{"formula": "Al2 Ga1 In1 S2 Se1 Te1", "sg": "Pm, #6", "xc": "r²SCAN", "GH [GPa]": 13.88, "Young's modulus (Voigt–Reuss–Hill average) [GPa]": 36.61, "highest Γ-point phonon frequency of the simulation cell [cm-1]": 408.5, "Voigt-Reuss-Hill Poisson ratio ν_VRH": 0.319, "longitudinal wave velocity of the polycrystalline aggregate [km s⁻¹]": 3.692, "polycrystalline transverse sound velocity [km s⁻¹]": 1.904}